Compound	Space group	Case	Method	Result
trigonal CaMg$_2$AsP	P3m1	-	DFT-r2SCAN	mean onsite force constant of the calcium atoms 66 N/m; mean onsite force constant of the magnesium atoms 96 N/m; mean onsite force constant of the arsenic atoms 120 N/m; mean onsite force constant of the phosphorus atoms 116 N/m
tetragonal SrAu$_3$Ge	P4/nmm	-	DFT-r2SCAN	mean vibrational wavenumber of the Sr sublattice 93 cm^-1; mean vibrational wavenumber of the Au sublattice 69 cm^-1; mean vibrational wavenumber of the Ge sublattice 166 cm^-1
Ga2TeSe2	I41md	electrons	HSE06 + SOC	Seebeck coefficient α for a doping density of 1e+18/cm³ at 600 K -600 μV K⁻¹; Seebeck coefficient α for a doping density of 1e+19/cm³ at 600 K -403 μV K⁻¹; Seebeck coefficient α for a doping density of 1e+20/cm³ at 600 K -217 μV K⁻¹; Seebeck coefficient α for a doping density of 1e+21/cm³ at 600 K -77 μV K⁻¹
monoclinic AlB$_{12}$C$_2$	Cm	at 300 K	DFT-r2SCAN	lattice thermal conductivity κ$_L$ in the a direction 40 W/(m·K); lattice thermal conductivity along the b axis 45 W/(m·K); κ$_{lat}$ (c axis) 38 W/(m·K)